Calculated properties

compound & symmetry & system & functional & remark & result \\
\hline
Ag-Cu-Zn-Cd compound Ag$_{4}$Cu$_{4}$ZnCd$_{3}$ & Pmm2 & - & GGA-PBEsol & doubtful: the cell and its end members may not have kept one structure & alloy formation enthalpy from the Imma parent compounds AgCuCd and AgCuZn 1.383 meV/atom \\
BaNaP$_{6}$ (barium sodium phosphide) & Cm & - & r²SCAN & - & electronic DOS in a window of about ±0.4 eV centered on the Fermi energy 0.194 states/eV per atom \\
Sr$_{2}$MnO$_{4}$ (strontium manganese oxide) & - & film with its surfaces parallel to the (001) planes, ~12 Å thick, outermost Sr replaced by Ca & GGA-PBE & - & total magnetic moment per atom 0.43 μ_B/atom \\
WMo$_{3}$Se$_{8}$ (tungsten molybdenum selenide) & Pmm2 & - & GFN1-xTB (tight binding) & - & theoretical largest spacing between adjacent energy levels near the Fermi level 1.107 eV; theoretical energy gap between occupied and unoccupied states 1.107 eV \\
lutetium(0001) slab & P6$_{3}$/mmc & film 10.9 angstroms in thickness & GGA-PBEsol & - & electronic DOS in a window of about ±0.2 eV centered on the Fermi energy 2.285 states/eV per atom \\
LaBiFe$_{2}$O$_{6}$ (lanthanum bismuth iron oxide) & R3 & titanium-for-iron substitution (Ti$_{Fe}$) (site 2 of 2), x_Ti = 12.5% & vdW-DF-cx & - & electronic DOS in a window of about ±0.4 eV centered on the Fermi energy 0.378 states/eV per atom; spin polarization near the Fermi level -91.45 %; total spin moment per cell 21.99 μB; largest local spin magnetic moment μ$_{spin}$ 3.581 μB \\
B20 ruthenium monosilicide(001) slab & - & film 4.7 angstroms in thickness & GGA-PBEsol & - & work function 4.71 eV \\
TaMoN$_{2}$ (tantalum molybdenum nitride) & P$\bar{3}$m1 & neutral vacancy on the nitrogen sublattice (V$_{N}$), supercell of 36 atoms & GGA-PBEsol & - & electronic DOS in a window of about ±0.4 eV centered on the Fermi energy 0.392 states/eV per atom \\
PdPt2Ni & Pmmm & (110) surface, 8.9 Å film & GGA-PBEsol & - & electronic DOS in a window of about ±0.2 eV centered on the Fermi energy 1.743 states/eV per atom; spin polarization near the Fermi level -42.18 %; largest local spin magnetic moment μ$_{spin}$ 0.941 μB \\
GeSi$_{2}$(100) slab & C2/m & 11.8 Å thick hydrogen-passivated film & optB86b-vdW & - & VBM depth below vacuum 4.71 eV \\
MoGeSi(001) slab & Cmcm & film 7.0 angstroms in thickness & GGA-PBE & - & electronic DOS in a window of about ±0.2 eV centered on the Fermi energy 0.723 states/eV per atom \\
rhombohedral ZnCrTe2 & R-3m, no. 166 & - & PET-OMat-S (machine-learned potential) & not the ground state & lowest Γ-point phonon frequency excluding acoustic modes (imaginary reported as negative) 67.26 cm⁻¹ \\
SrHfSb$_{2}$ (strontium hafnium antimonide) & R$\bar{3}$m & silicon-for-antimony substitution (Si$_{Sb}$), 1 in every 14 substituted & r²SCAN & - & electronic DOS in a window of about ±0.4 eV centered on the Fermi energy 0.204 states/eV per atom \\
TiAu4 & I4/m & (110) surface, 13.6 Å film & WC & doubtful: it includes the strain energy of another functional's geometry & surface energy 1.40 J/m^2 \\
In$_{3}$AlAs$_{4}$ (indium aluminum arsenide) & R3m & neutral vacancy on the indium sublattice (V$_{In}$) (site 3 of 3), 32-site supercell, all Δμ = 0 relative to the elemental phases & MACE-MPA-0 (machine-learned potential) & - & defect formation enthalpy ΔH$_{f}$ 1.94 eV \\
IrNiSi (iridium nickel silicide) & P$\bar{6}$2m & - & r²SCAN+rVV10 & - & electronic DOS in a window of about ±0.4 eV centered on the Fermi energy 0.508 states/eV per atom \\